Simulation summary

r2SCAN gives Sr2Rh4GeAs3 (space group P-4m2) a states at the Fermi level of 0.49 per eV per atom.

r2SCAN gives Cs3GaSn4 (space group Pmmn, orthorhombic) a states at the Fermi level of 0.39 per eV per atom.

r2SCAN gives AmClO (space group P4/nmm, tetragonal) a states at the Fermi level of 0.33 per eV per atom.

r2SCAN predicts that Cd2LiPt (space group Fm-3m, cubic) has a states at the Fermi level of 0.31 per eV per atom.